DFT results

* oxygen vacancy in amorphous In–Ga–Zn–O (In:Ga:Zn = 3:2:1), structure 6, 174 atoms per cell: HISS + transition-state theory with r²SCAN prefactors (remark: a learned potential made the glass; not checked against measurements; the highest saddle's energy is only estimated) activation energy Ea for diffusion of the defect with charge +2 between 100 and 400 °C 1.59 eV, log10 of the diffusion pre-exponential factor D0 in cm²/s, charge state +2, 100 to 400 °C -0.1